Calculated properties

HSE06 gives La2PbTiO6 in R3 a calculated smallest direct gap of 3.827 eV and a median photon energy of the optical transitions of 8.387 eV.

r2SCAN+D3(BJ) predicts that COSe in R3m has an atomic volume of 23.0 A^3/atom.

PBEsol predicts that copper gallium telluride (CuGa2Te4) in P-42m has an electronic density of states near the Fermi level (within about 0.2 eV) of 0.488 states/eV per atom and a total-energy difference E − E_Fmm2 of 6.04 meV per atom.

r2SCAN+SOC gives Be8HfTi3 in Fmmm an electronic density of states near the Fermi level (within about 0.4 eV) of 0.568 states/eV per atom.

rev-vdW-DF2 gives ordered SnS0.8Se1.2 in P3m1 a harmonic mean of the directional hole effective masses of 0.628 m_e.

v2-sregTM gives intermetallic FePtPd2 in P3m1 (same cell size and shape as FeCoPd2) an electronic density of states near the Fermi level (within about 0.2 eV) of 0.875 states/eV per atom, a mean Fermi velocity ⟨vF⟩ of 3.761 10⁵ m/s, a DOS spin polarization near EF of 2.55 % and a highest spin magnetic moment among all atomic sites of 2.883 μB.

r2SCAN predicts that Eu2H3F in P-3m1 has a total magnetic moment per atom of 2.33 μ_B/atom.

LDA predicts that lead magnesium tin telluride (PbMgSn2Te4) in Cmmm has a heat of formation of -0.46 eV per atom.